First-principles data

Compound & Case & Functional & Remark & Result \\
\hline
amorphous InGaZnO$_4$ surface bearing 6.9 OH groups per nm² & reaction O-SiH3* + H2O → O-SiH2(OH)* + H2 (co-reactant's ligand exchange; following O-H* + SiH3(NiPr2) → O-SiH3* + HNiPr2; the grafted Si is bonded to one O of the surface), surface cell area 1.16 nm² & transition-state theory on r2SCAN+rVV10 & this method missed its lab check on barriers; a higher saddle may lie on the way; one patch of a glass that a learned potential made; the barrier may be largely the molecule's release from another site & log10 of the reaction rate per free site in s⁻¹ from the gas at 1 Torr and 200 °C -3.3; log10 of the reaction rate per free site in s⁻¹ from the gas at 1 Torr and 300 °C -2.7; log10 of the reaction rate per free site in s⁻¹ from the gas at 1 Torr and 400 °C -2.3; log k (base 10, s⁻¹) referenced to the adsorbed state, T = 100 °C -5.9; log k (base 10, s⁻¹) referenced to the adsorbed state, T = 200 °C -2.0; log k (base 10, s⁻¹) referenced to the adsorbed state, T = 300 °C 0.5 \\
gas-phase reaction InMe3(C2H4) → InMe3 + C2H4 & - & PBE0-D3(BJ) & a ligand is only loosely held & length of the In-C bond to the dissociating ligand before dissociation 2.926 angstrom; total WMBO to the leaving ligand 0.19; q$_{Bader}$(leaving ligand) in the reactant 0.05 e; unrelaxed electronic dissociation energy 36 kJ mol⁻¹ \\
a-SiO$_2$ with an OH site density of 4.1 sites/nm² & hexanethiol adsorbed, 1.45 nm² surface unit cell & r2SCAN+rVV10 & not checked against measurements; one patch of a glass that a learned potential made; the slab has a lower form & ΔE$_{ads}$ for the molecularly adsorbed state (negative = stable) -1.04 eV \\
a Si vacancy near the interface of pseudomorphic Si0.5Ge0.5 on Si(001) & 3.4 Å into the Si from interface 1, at a site bonded to 4 Si & r2SCAN meta-GGA & one site in one model; one charge is only metastable; the same calculation in HSE06 missed its lab check & thermodynamic charge-state transition energy (+2/+1) from the valence band top of Si$_{0.5}$Ge$_{0.5}$ -0.45 eV; thermodynamic charge-state transition energy (+1/0) from the valence band top of Si$_{0.5}$Ge$_{0.5}$ -0.33 eV \\